Computed values

r²SCAN+rVV10 gives Na2In3GaBr6 in C2/m an electrons per atom (filled shells, In 5s) of 1.9, a band centre from the valence band top (filled shells, In 5s) of -2.98 eV, an electrons per atom (filled shells, In 5p) of 0.9, an electrons per atom (filled shells, Ga 4s) of 1.9, a band centre from the valence band top (filled shells, Ga 4s) of -3.66 eV and an electrons per atom (filled shells, Ga 4p) of 0.9. DFT (r2SCAN) predicts that Sc3Rh2Ga4 in C2/m has an electrons per atom (filled shells, Ga 4p) of 2.3 and a band centre from the Fermi level (filled shells, Ga 4p) of -2.82 eV.